Calculated properties

## TiIr2RhAl4 (R-3m), (11-20) surface, 6.4 Å film
HISS results
remark: not the ground state
calculated E_gap: 0.00 eV

## Nb2Fe (I4/mcm), (100) surface, 6.0 Å film
PBEsol+SOC results
calculated E_gap: 0.00 eV

## Sb6S4Se2Te3 (Cm), sheet, 1 layer
DFT-LDA results
calculated E_gap: 0.52 eV

## (100) AuCu5 surface (Cmmm, No. 65), 3.7 Å film
r2SCAN meta-GGA results
calculated E_gap: 0.00 eV

## LaAu, film with its surfaces parallel to the (001) planes, about 9 Å thick, with Ag for the outermost Au
TASK results
calculated E_gap: 0.00 eV

## (110) Fe5Pt4Pd surface (P4/mmm, No. 123), 7.6 Å film
HSE06 hybrid DFT results
calculated E_gap: 0.00 eV

## Hf3Zr2Mn (Cmmm, No. 65)
r2SCAN+rVV10 results
calculated E_gap: 0.00 eV

## Li4SnPbS4Se2 (Cm, No. 8)
DFT (PBEsol) results
calculated E_gap: 1.20 eV